First-principles data

According to HSE06 hybrid DFT, Al₈P₄As₃Sb [P3m1] has a volume per atom of 22.3 Å^3/atom.
According to r2SCAN meta-GGA, Hf₂WCu [P4/mmm] has a volume per atom of 17.6 Å^3/atom.
At the PET-OMAD-S (machine-learned potential) level, Sr₃Al₂As₄ [C2/m] (remark: without LO-TO splitting) shows a top zone-centre optical mode of 369 cm^-1.
According to r2SCAN meta-GGA, ZrIr₂Cu [P4/mmm] has a heat of formation of -0.59 eV per atom.